Calculated properties

According to r2SCAN+rVV10, SiF2 adsorbate on the (101) surface of α-cristobalite SiO2 with a single silanol coverage of 4.9 per nm² (undissociated, 0.61 molecules/nm²) (remark: at best metastable, as a reacted form is lower in r2SCAN+rVV10) has a shortest bond from adsorbate Si to surface O of 2.08 Å, a shortest hydrogen bond (O-H···F, from the surface's H to the acceptor) of 1.80 Å and a largest change in Si-F bond length on adsorption of 0.051 Å.